According to r²SCAN ΔSCF on r²SCAN+rVV10 geometries, a surface O atom (bonded to H and Si, and to Al of the adsorbate; level with the adsorbate-free surface's top heavy atom) beside the adsorbed product of the step O-AlCl2* + H2O → O-AlCl(OH)* + HCl (earlier: AlCl3 monomer binds at O-H and loses Cl as HCl) on OH-terminated α-cristobalite SiO$_2$(101) bearing 4.9 single Si–OH groups per square nanometer (areal coverage of 0.61 per square nanometer) (remark: its lab check passed, but had no case like this; the product may have lower forms) has an O 1s core ionization energy (relative to the vacuum level of the surface with no adsorbate, calibrated using one experimental peak) of 540.33 eV, an O 1s binding energy shift relative to the substrate peak of 2.36 eV, an O 1s initial-state shift vs. the substrate line of 1.98 eV and a final-state contribution to the O 1s core-level shift relative to the substrate peak of 0.38 eV.